DFT results

## clean C54 TiSi2(001) surface, C atom (bonded to 3 H and N; one of 8 alike) of intact adsorbed Ta(NMe2)5, adsorbate coverage of 0.64 per nm²
PBEsol ΔSCF on r2SCAN+rVV10 geometries results
remark: its lab check passed, but had no case like this; the thin slab distorts; the surface is metastable, as it has a lower form; at best metastable, as a reacted form is lower; the hole is probably overscreened in this small cell
C 1s BE (vs. EF, one-point calibration to experiment): 285.70 eV